[rev-vdW-DF2] breakdown of Sc(C2H4)Cl2 already adsorbed on Al/Sc-terminated Al3Sc(111) into ScCl2* and C2H4* (remark: this method puts whole depositions too far uphill): reaction energy with each species adsorbed separately = -0.10 eV
[r²SCAN+rVV10//rev-vdW-DF2] the reaction NH* + O* → OH* + N* on Rh(211) (remark: not checked against measurements; the slab's lower magnetic state isn't used): reaction energy with each species adsorbed separately = -0.35 eV
[RPBE//rev-vdW-DF2] MoO2(C2H4)Cl* → MoO2Cl* + C2H4* on Mo(110) (remark: this method puts whole depositions too far uphill): reaction energy with each species adsorbed separately = -0.39 eV
[RPBE//rev-vdW-DF2] the reaction CoI2* → CoI* + I* on Co(0001) (remark: this method puts whole depositions too far uphill): reaction energy with each species adsorbed separately = 0.02 eV
[RPBE//rev-vdW-DF2] *CH2C(CH2)O → *CH2C(CH)O + *H over Ir(111) (remark: not checked against measurements): reaction energy with each species adsorbed separately = 0.37 eV
[RPBE//rev-vdW-DF2] reaction AlH(acac)* → Al(acac)* + H* on Al-terminated θ-CuAl2(001), acac: acetylacetonate (remark: this method puts whole depositions too far uphill; the surface itself rearranges): reaction energy with each species adsorbed separately = 0.74 eV
[r²SCAN+rVV10//rev-vdW-DF2] reaction H2* → 2 H* on Ru(0001) precovered with 2.0 tmm per nm², 1.02 nm² cell, tmm: trimethylenemethane (remark: not checked against measurements): reaction energy with each species adsorbed separately = -0.89 eV
[optB88-vdW//r²SCAN+rVV10] amorphous Si3N4 with 4.3 NH2 and 4.3 NH per nm², carrying the product of Mo(C6H6)2 → Mo(C6H6)* + C6H6, reaction Mo(C6H6)* + H2 → MoH(C6H6)* + H* (with that H on an atom that held the fragment, with further changes of bonds), 1.16 nm² of surface per supercell (remark: not checked against measurements; its edge-sharing tetrahedra may be unusually reactive; one patch of a glass that a learned potential made; other bonds change too; the precursor's own reaction is doubtful; the slab has a lower form): reaction energy to the adsorbed products, relative to the separated reactants = -0.08 eV
[optB88-vdW//rev-vdW-DF2] Al(N(CH3)2)2* + RhF6* → Al(N(CH3)2)2F* + RhF5* on the Al/Rh-terminated RhAl(110) surface (remark: this method puts whole depositions too far uphill): reaction energy with each species adsorbed separately = -4.34 eV
[optB88-vdW//r²SCAN+rVV10] amorphous SiO2 with 4.1×10¹⁴ OH/cm², reaction [C6H4N3]* + Ru(EtCp)2 → EtCp* + [C6H4N3]Ru(EtCp) (Ru(EtCp)2 = bis(ethylcyclopentadienyl)ruthenium) at a full inhibitor layer of benzotriazole (bound by benzotriazole + OH* → C6H4N3* + H2O; 2.1 per nm²), 1.45 nm² of surface per supercell (remark: not checked against measurements; one patch of a glass that a learned potential made; the slab has a lower form): ΔE_r for non-interacting reactants going to non-interacting products = 2.65 eV
[rev-vdW-DF2] dissociation of adsorbed W(C2H4) into W* and C2H4* on W(110) (remark: this method puts whole depositions too far uphill): reaction energy with each species adsorbed separately = -0.11 eV
[rev-vdW-DF2] Ta(CH3O)4(a) → Ta(CH3O)3(a) + CH3O(a) at the Al-terminated Al3Ta(110) surface (remark: this method puts whole depositions too far uphill): reaction energy with each species adsorbed separately = 0.37 eV
[rev-vdW-DF2//r²SCAN+rVV10] clean Pt(111), reaction [C2H4O]H* + MoO2Cl2 → [C2H4O]MoO2Cl* + HCl at a full inhibitor layer of ethanol (bound by EtOH → C2H5O* + ½ H2; 4.2 per nm²), less one molecule per cell,, 1.67 nm² of surface per supercell (remark: not checked against measurements): reaction energy to the adsorbed products, relative to the separated reactants = -0.14 eV, ΔE_r for non-interacting reactants going to non-interacting products = -0.10 eV
[r²SCAN+rVV10] bare amorphous Al2O3 surface, reaction SiMe3(NMe2) → SiC4H12N* + CH3* (SiMe3(NMe2) = (dimethylamino)trimethylsilane), 1.11 nm² of surface per supercell (remark: not checked against measurements; one patch of a glass that a learned potential made): reaction energy to the adsorbed products, relative to the separated reactants = -2.55 eV
[HSE06-D3(BJ)//r²SCAN+rVV10] a-WO3 with 4.1 OH/nm² (W native oxide model), reaction BuSH → SBu* + H* (by S-H scission; BuSH = butanethiol), 1.46 nm² of surface per supercell (remark: not checked against measurements; one patch of a glass that a learned potential made): reaction energy to the adsorbed products, relative to the separated reactants = -0.40 eV
[rev-vdW-DF2] the reaction Zn(C2H5)(acac)* → Zn(C2H5)* + acac* on Cu(111), acac: acetylacetonate (remark: this method puts whole depositions too far uphill): reaction energy with each species adsorbed separately = 0.29 eV
[rev-vdW-DF2] HfNCl2* → HfNCl* + Cl* on Hf/N-terminated HfN(100) (remark: this method puts whole depositions too far uphill; the program warned about an electronic state): reaction energy with each species adsorbed separately = 0.48 eV
[optB88-vdW//r²SCAN+rVV10] clean TiN(100) surface, reaction WCl5 → WCl4* + Cl* at a full inhibitor layer of acetylacetone (enol) (bound by Hacac → C5H7O2* + ½ H2; 3.4 per nm²), less one molecule per cell,, 1.78 nm² of surface per supercell (remark: not checked against measurements; its electronic state is in doubt): reaction energy to the adsorbed products, relative to the separated reactants = -3.82 eV
[rev-vdW-DF2] elementary step AlClF2* → AlClF* + F* on the Al-terminated (110) surface of γ-TiAl (remark: this method puts whole depositions too far uphill): reaction energy with each species adsorbed separately = 0.45 eV
[RPBE//rev-vdW-DF2] elementary step Ta(NH2)F2* → Ta(NH2)F* + F* on the N-terminated (10-11) surface of ε-phase TaN (remark: this method puts whole depositions too far uphill): reaction energy with each species adsorbed separately = -0.47 eV
[r²SCAN+rVV10//rev-vdW-DF2] H atom transfer from adsorbed CH3C(CH)OH to the Al-terminated RuAl(100) surface, leaving CH3C(CH)O* (remark: not checked against measurements): reaction energy with each species adsorbed separately = -0.71 eV
[RPBE//r²SCAN+rVV10] otherwise unpassivated Si(001)-(2×1) with Ge in the topmost layer, reaction AsH2* → AsH* + H* (decomposition of an adsorbed fragment; the group's H moves to a surface Ge atom that is three or more bonds from its site, and its As atom bonds to a surface Ge atom that is two bonds from its site) at the two atoms of one dimer (Ge-AsH2 and Ge-H), slab model with a 2.36 nm² lateral cell (remark: not checked against measurements): reaction energy for forming the product at the most favourable site found = -0.18 eV
[rev-vdW-DF2] dissociation of adsorbed Al(CH2CHCH2)(N(CH3)2) into adsorbed Al(CH2CHCH2) and adsorbed N(CH3)2 on Al/Ni-terminated NiAl(110) (remark: this method puts whole depositions too far uphill): reaction energy with each species adsorbed separately = 0.81 eV
[ωB97M-V//r²SCAN+rVV10] amorphous HfO2 with 6.7 OH per nm², reaction C3H7O* → C3H6 + O* + H* at a full inhibitor layer of isopropanol (bound by iPrOH + OH* → C3H7O* + H2O; 5.0 per nm²), 1.19 nm² cell (remark: r2SCAN+rVV10 missed its lab check on layers' densities and losses; one patch of a glass that a learned potential made): reaction energy excluding product desorption = 0.86 eV, energy of reaction to the separated products = 1.30 eV, by-product desorption energy = 0.44 eV
[r²SCAN+rVV10//rev-vdW-DF2] H atom transfer from adsorbed CH3CH2CH to the Si-terminated Mo3Si(110) surface, leaving CH3CH2C* (remark: not checked against measurements): reaction energy with each species adsorbed separately = 0.26 eV
[RPBE//rev-vdW-DF2] dissociation of adsorbed CHC into adsorbed CH and adsorbed C on the Si-terminated (112) surface of tetragonal MoSi2 (remark: not checked against measurements; the surface itself rearranges): reaction energy with each species adsorbed separately = 0.65 eV
[optB88-vdW//rev-vdW-DF2] CH2CHCH_ads → CHCHCH_ads + H_ads on silicon-terminated TiSi2(111) with the C54 structure (remark: not checked against measurements): reaction energy with each species adsorbed separately = -0.07 eV
[rev-vdW-DF2//r²SCAN+rVV10] clean monoclinic ZrO2(-111) surface, etch step *Zr + *OH + HF(g) → *Zr-F + H2O(g) (HF turning OH into H2O; once the site has reacted with 1 HF), periodic surface cell, 1.33 nm² in area (remark: not checked against measurements): energy change of reaction, separated reactants to products after desorption = -0.38 eV, reaction energy from the separated reactants to the adsorbed products, before desorption = -1.07 eV, E_des of the gaseous product = 0.69 eV
[rev-vdW-DF2] the reaction cyclo[CH(SiH)CHCHCHCH]* → (Cp)* + SiH* on Si-terminated IrSi(011) (axes b < a < c) (remark: not checked against measurements): reaction energy with each species adsorbed separately = 0.38 eV
[RPBE//rev-vdW-DF2] the reaction CH3CC* → CH2CC* + H* on Si-terminated NbSi2(10-12) (remark: not checked against measurements): reaction energy with each species adsorbed separately = 0.52 eV
[rev-vdW-DF2] the reaction Mo(NH)Br2* → MoBr2* + NH* on Mo/N-terminated β-Mo2N(001) (remark: this method puts whole depositions too far uphill): reaction energy with each species adsorbed separately = -0.21 eV
[r²SCAN+rVV10//rev-vdW-DF2] surface reaction CH2N* → CH2* + N* on the Ni-terminated δ-Ni2Si(100) surface (axes b < a < c) (remark: not checked against measurements): reaction energy with each species adsorbed separately = 0.38 eV